Crystal, System, Functional, Remark, Decadic logarithm of the rate coefficient in s⁻¹ for reaction out of the adsorbed state at 250 °C
a-HfO2 (6.7 OH/nm²), "reaction [C4H10N]* + HfCl4 → Cl* + [C4H10N]HfCl3 at a full inhibitor layer of butylamine (bound by BuNH2 + OH* → C4H10N* + H2O; 4.2 per nm²), 1.19 nm² slab cell, gas phase at 10 Pa", transition-state theory on optB88-vdW//r²SCAN+rVV10, not checked against measurements; one patch of a glass that a learned potential made; with estimated vibrations, 6.2
dimerized Si(100)-(2×1) surface saturated with one H atom per dimer atom, "reaction AcOH → OAc* + H* (by O-H scission, opening one of the surface's Si-Si bonds; AcOH = acetic acid), 1.18 nm² slab cell, gas phase at 10 Pa", transition-state theory on optB88-vdW//r²SCAN+rVV10, r2SCAN+rVV10 missed its lab check on sticking probabilities; with estimated vibrations, -2.0